DFT results

According to PBEsol, the K₃SbS₄ (001) surface (space group No. 217) (slab thickness = 11.5 Å) has an E_surf of 0.2 J m-2. Experimentally, bulk CdS (sphalerite, F-43m) has a band gap of 2.42 eV (298 K). According to HSE06@PBE, the zinc-blende CdS (110) surface (space group No. 216) (slab thickness = 8.4 Å) has a computed minimum vertical band gap of 2.489 eV. According to PBEsol, the Fe₂CoNi (110) surface (space group No. 123) (slab thickness = 6.1 Å) has a magnetic moment per atom of 2.0 μB per atom. According to r²SCAN, ordered SrBiO₂Br₀.₅Cl₀.₅ (space group No. 38) has a direction-averaged hole mass m_h (harmonic mean) of 2.679 mₑ. According to PBE0@PBE, the ferroelectric orthorhombic ZrO₂ (100) surface (slab thickness = 10.6 Å) has an ionization potential of 8.7 eV. According to EAM (force field), the C16 Zr₂Ni (101) surface (space group No. 140) (slab thickness = 10.2 Å) has an E_surf of 1.9 J m-2. At the LDA level, a sheet of Janus PtSSe (space group P3m1) (1 layer) (remark: doubtful) shows an electron affinity χ of 5.1 eV. As measured, Ga0.75Al0.25As (alloy, F-43m) has a band gap of 1.81 eV (film, 300 K, direct, reflectivity). According to GW (G₀W₀@PBE), luzonite AlGa3As4 (space group P-43m) has a computed VBM–CBM gap of 1.6 eV. At the PBEsol level, a neutral Ga vacancy in InGa₂N₃ (space group No. 119) (simulation box of 30 atoms) shows a computed largest spacing between adjacent energy levels near the Fermi level of 0.399 eV and a computed energy gap between occupied and unoccupied states of 0.081 eV. According to PBEsol, the NiFe (101̄0) surface (space group No. 166) (slab thickness = 3.6 Å) has a workfunction of 4.7 eV. At the PBE level, ordered V₆Cd₀.₅Hg₀.₅Ge (space group No. 202) shows a V/N of 14 A^3/atom. According to RPBE, the ordered Sn₀.₅Ge₀.₅O₂ (100) surface (space group No. 65) (slab thickness = 16.3 Å) has a computed VBM–CBM gap of 0.6 eV. At the MACE-MPA-0 (machine-learned potential) level, the zinc-blende SnC (110) surface (10.7 Å film with H-terminated surfaces) shows an excess energy per unit surface area vs. the bulk and free H₂ molecules of -0.633 J m-2. At the PBE level, the Co₆MoSi₆ (101̄1) surface (space group No. 191) (slab thickness = 11.0 Å) shows a mean nearest-neighbour distance of 2.327 Å, a film thickness measured between the outermost atomic centers of 9.656 Å and a shortest nearest-neighbor distance of 2.245 Å. According to PBE, SnMoS₄ (space group No. 59) has a density of electronic states g(E) within roughly 0.4 eV on either side of the Fermi level of 0.377 states/eV per atom. According to PBE, the D022 Ni₃Nb (100) surface (slab thickness = 7.3 Å) has a workfunction of 4.5 eV. At the HSE06 level, an atomically thin sheet of BiSb₃Te₆ (space group No. 6) (1 ML) shows an ionization potential of 5.3 eV. According to rev-vdW-DF2, a neutral Ta vacancy in Ta₂NbIr (space group No. 225) (simulation box of 32 atoms) has a density of electronic states g(E) within roughly 0.4 eV on either side of the Fermi level of 0.670 states/eV per atom. According to SevenNet-l3i5 (machine-learned potential), ordered Sc₀.₇₅Al₀.₂₅N (space group No. 12) has a V/N of 11 A^3/atom. According to WC, the HfNbO₄ (001) surface (space group No. 88) (slab thickness = 5.2 Å) has a workfunction of 3.7 eV. According to PBEsol, an In substitutional on Ag in AgCuAl₂ (space group No. 187) (25% In-doped) has a density of electronic states g(E) within roughly 0.4 eV on either side of the Fermi level of 0.358 states/eV per atom. At the HSE06 level, ordered AlTe₀.₂₅Se₀.₅S₀.₂₅ (space group No. 156) shows a computed largest spacing between adjacent energy levels near the Fermi level of 1.228 eV and a computed energy gap between occupied and unoccupied states of 1.228 eV. At the PBE level, a neutral Ga vacancy in CuAu-ordered GaAlAs2 (space group P-4m2) (32-atom cell) (remark: doubtful: the moment doesn't fit the electron count, so bands are partly filled on this k-mesh) shows a M_tot per cell of 1.884 μ_B and a maximum atom-resolved spin moment of 0.125 μ_B. According to PBE, a vanadium substitutional on Nb in a sheet of NbWS₄ (1/6 substitution) (remark: doubtful: it includes the strain energy of another functional's geometry) has a ΔE_sub of 0.7 eV.